{"formula": "FeCo₂", "sg": "C2/c", "case": "-1.2% uniaxial deformation along [010]", "xc": "EAM (force field)", "lowest Γ-point phonon frequency excluding acoustic modes (imaginary reported as negative) [cm⁻¹]": 93.17}
{"formula": "ZrSrSi₂O₇", "sg": "C2", "case": "using the SrZrGe₂O₇ cell parameters", "xc": "DFT-PBEsol", "lowest Γ-point phonon frequency excluding acoustic modes (imaginary reported as negative) [cm⁻¹]": 29.04, "direction-averaged optical dielectric constant": 3.432, "n_avg (long-wavelength limit, mean over directions)": 1.853}
{"formula": "BiSbOS₂", "sg": "P4/nmm", "case": "+3% equibiaxial strain in (001)", "xc": "SevenNet-l3i5+D3(BJ) (machine-learned potential)", "lowest Γ-point phonon frequency excluding acoustic modes (imaginary reported as negative) [cm⁻¹]": -117.8}
{"formula": "AlB₂N₃", "sg": "I-4m2", "xc": "DFT-PBEsol", "lowest Γ-point phonon frequency excluding acoustic modes (imaginary reported as negative) [cm⁻¹]": 330.2, "directionally averaged lattice thermal conductivity κ_L at 300 K [W m⁻¹ K⁻¹]": 191.5, "κ_L (⊥ c, 300 K) [W m⁻¹ K⁻¹]": 221.0, "average lattice thermal conductivity of the isotopically pure crystal at 300 K [W m⁻¹ K⁻¹]": 205.0}
{"formula": "Al₂GeS", "sg": "I-42d", "case": "-0.5% equibiaxial strain in (110)", "xc": "DFT-r2SCAN", "lowest Γ-point phonon frequency excluding acoustic modes (imaginary reported as negative) [cm⁻¹]": 103.2}
{"formula": "V₂CGa", "sg": "R-3m", "xc": "SevenNet-0 (machine-learned potential)", "lowest Γ-point phonon frequency excluding acoustic modes (imaginary reported as negative) [cm⁻¹]": 105.0}
{"formula": "GaZnRhIr", "sg": "F-43m", "xc": "MACE-MPA-0 (machine-learned potential)", "lowest Γ-point phonon frequency excluding acoustic modes (imaginary reported as negative) [cm⁻¹]": 157.0}
{"formula": "CoGdSi", "sg": "P4/nmm", "xc": "DFT-PBEsol", "lowest Γ-point phonon frequency excluding acoustic modes (imaginary reported as negative) [cm⁻¹]": 101.3}
{"formula": "Al4PAs3", "sg": "R3m", "case": "+1% biaxial strain in the (0001) plane", "xc": "DFT-PBEsol", "lowest Γ-point phonon frequency excluding acoustic modes (imaginary reported as negative) [cm⁻¹]": 59.38, "directionally averaged lattice thermal conductivity κ_L at 300 K [W m⁻¹ K⁻¹]": 43.99, "κ_L (⊥ c, 300 K) [W m⁻¹ K⁻¹]": 48.76, "average lattice thermal conductivity of the isotopically pure crystal at 300 K [W m⁻¹ K⁻¹]": 43.99}
{"formula": "NiCa", "sg": "P6₃/mmc", "xc": "SevenNet-0 (machine-learned potential)", "lowest Γ-point phonon frequency excluding acoustic modes (imaginary reported as negative) [cm⁻¹]": 44.92}
{"formula": "CdZnGe₂Bi₄", "sg": "I-4", "case": "-4.5% equibiaxial strain in (001)", "xc": "MACE-MPA-0 (machine-learned potential)", "lowest Γ-point phonon frequency excluding acoustic modes (imaginary reported as negative) [cm⁻¹]": 15.42}
{"formula": "InNiRh₂B", "sg": "P4/mmm", "xc": "MACE-MPA-0 (machine-learned potential)", "lowest Γ-point phonon frequency excluding acoustic modes (imaginary reported as negative) [cm⁻¹]": 101.3}
{"formula": "K₃O₄F", "sg": "I4/mmm", "xc": "HSEsol", "lowest Γ-point phonon frequency excluding acoustic modes (imaginary reported as negative) [cm⁻¹]": 55.23}
{"formula": "In₂Au", "sg": "Fm-3m", "case": "+0.8% uniaxial deformation along [111]", "xc": "AM05", "lowest Γ-point phonon frequency excluding acoustic modes (imaginary reported as negative) [cm⁻¹]": 117.5}
{"formula": "Cd3Zn4Se7", "sg": "R3m", "case": "+2% biaxial strain in the (0001) plane", "xc": "Stillinger-Weber (force field)", "lowest Γ-point phonon frequency excluding acoustic modes (imaginary reported as negative) [cm⁻¹]": 25.54}
{"formula": "ZrTi2Pd3Zn6", "sg": "Imm2", "xc": "DFT-r2SCAN", "lowest Γ-point phonon frequency excluding acoustic modes (imaginary reported as negative) [cm⁻¹]": 39.34}